{"formula": "association complex formed by WOF4 and SiH2I2 in the gas phase before they exchange ligands to yield WOF3I and SiH2FI", "case": "spin-zero state", "xc": "ωB97X-D3(BJ)", "entropy difference ΔS vs. free reactants (298 K, 1 bar) [J/(mol K)]": -154.1, "total Hirshfeld charge of the reactant 1 fragment [e]": -0.16}
{"formula": "NH2/NH-terminated β-Si3N4(0001) (6.0 NH2 nm⁻², 6.0 NH nm⁻²)", "case": "band of the rock of NH2 bonded to Hf (one mode per cell) at the reacting site before the step N-H* + N-Hf(NH2)3* → (N)2Hf(NH2)2* + NH3 (earlier: HfCl4 binds at N-H and loses Cl as HCl, then NH3 replaces the grafted group's Cl with NH2, releasing HCl (three times)), in-plane cell area of 1.5 nm²", "xc": "PBEsol", "remark": "not checked against measurements; less sure, as it couples to atoms that were held; rough, from few k-points", "integrated IR absorption intensity per cell, summed over both in-plane polarisations [km/mol]": 150}